Simulation summary

## CaMgCl<sub>4</sub> (calcium magnesium chloride) in C2/m, +1% [010] uniaxial strain
PET-OMAD-S+D3(BJ) (machine-learned potential) results
lowest optical phonon at the zone centre (negative if imaginary): 74.63 cm⁻¹

## BaPbZr2O6 in P4/mmm
SevenNet-l3i5 (machine-learned potential) results
elastic constant C44: 61.35 GPa
Poisson's ratio (Hill average): 0.281
longitudinal speed of sound in a polycrystal: 6.073 km/s
transverse speed of sound in a polycrystal: 3.353 km/s
elastic Debye temperature: 449.2 K